Simulation summary

hydroxylated m-HfO2(-111) with terminal and bridging OH coverages of 2.3 and 2.3 nm⁻², C atom (in C3H8AlO2; bonded to H, O and 2 C) of the adsorbed product of the step O-AlMe(OiPr)* + H2O → O-Al(OH)(OiPr)* + CH4 (earlier: AlMe2(OiPr) monomer binds at O-H and loses Me as CH4), θ = 0.76 nm⁻²
functional: HSE06 ΔSCF on r2SCAN+rVV10 geometries
remark: not checked against measurements; the product may have lower forms
core-level C 1s binding-energy shift (relative to C bonded to H, O and 2 C in gaseous AlMe2(OiPr)): -0.28 eV

bare Si(100), with buckled dimers (p(2×2)), C atom (bonded to 3 H and C; one of 4 alike) of intact adsorbed Hf(NEtMe)4, coverage 0.42 per nm²
functional: HSE06 ΔSCF on r2SCAN+rVV10 geometries
remark: not checked against measurements
core-level C 1s binding-energy shift (relative to C bonded to 3 H and C in gaseous Hf(NEtMe)4): 0.15 eV

a-Al2O3 functionalized with OH at 7.2 groups/nm², C atom (bonded to O and 2 C; one of 2 alike) of intact adsorbed acetylacetone (enol), θ = 0.90 nm⁻²
functional: r2SCAN ΔSCF on r2SCAN+rVV10 geometries
remark: not checked against measurements; one small patch, and a learned potential made the glass; the surface is metastable, as it has a lower form; less sure, as electrons probably drifted into a level that the hole pulls down
core-level C 1s binding-energy shift (relative to C bonded to O and 2 C in gaseous Hacac, C-O 1.25 Å, C-C 1.43 to 1.50 Å): 0.22 eV
final-state (screening) part of the C 1s shift (relative to C bonded to O and 2 C in gaseous Hacac, C-O 1.25 Å, C-C 1.43 to 1.50 Å): -1.08 eV

α-cristobalite SiO2(101) slab with single (Q3) silanols at a coverage of 4.9 nm⁻², C atom (in C5H14InO; bonded to 3 H and In; one of 2 alike) of reacted InMe2(OiPr) (turned into C5H14InO (with H from the slab, on O)), θ = 0.61 nm⁻²
functional: r2SCAN ΔSCF on r2SCAN+rVV10 geometries
remark: not checked against measurements; other products may be lower
core-level C 1s binding-energy shift (relative to C bonded to 3 H and In in gaseous InMe2(OiPr)): -0.27 eV
initial-state part of the C 1s shift (relative to C bonded to 3 H and In in gaseous InMe2(OiPr)): 0.34 eV